First-principles data

Compound, Space group, System, Theory, Remark, Result
"gallium zinc oxide (amorphous, 5 Ga per 1 Zn)", -, "O atom (bonded to 2 Ga and 1 Zn; 3.14 Å from the defect) at an O vacancy (charge +2; the missing O was bonded to 3 Ga; nearest metals Ga at 1.5 Å, Ga at 2.0 Å, Ga at 2.8 Å, Ga at 3.0 Å and Ga at 3.4 Å)", HSE06 on r2SCAN geometries, such values missed their lab check; a learned potential made the glass, nuclear quadrupole coupling constant C_Q of ¹⁷O 4.32 MHz
ZrC (zirconium(IV) carbide), #225, "dissolved Mo, rich limits set by the pure elements or spontaneous vacancies, ignoring other compounds", optB86b-vdW on r2SCAN geometries, the same calculation in r2SCAN missed its lab check; this route is in doubt, "Zr-rich equilibrium activation enthalpy of diffusion via V_Zr, with its most stable site as the zero of energy 12.49 eV; equilibrium activation energy Q for diffusion via Zr vacancies in the C-rich limit, measured from its lowest-energy site 11.30 eV"